DFT results

crystal  system  method  remark  result
monoclinic hafnium oxide  Li–Ca complex (Li_i–Ca_Hf), charge -1, atom: Li with 5 O at 1.89 to 2.26 Å, 1 Ca at 2.33 Å and 1 Hf at 2.63 Å, part of the defect  PBEsol ΔSCF on r²SCAN geometries  such values missed their lab check, which had only other elements  ΔEB(Li 1s) relative to Li_Hf (q = -3) 0.81 eV
beta-gallium oxide  Ti–Li complex (Ti_Ga–Li_Ga), charge -1, on the Ga site with 6 O at 1.94 to 2.07 Å, atom: Li with 6 O at 1.96 to 2.33 Å, part of the defect  HSE06 ΔSCF on r²SCAN geometries  such values missed their lab check, which had only other elements  ΔEB(Li 1s) relative to Li_Ga (q = -2) 0.64 eV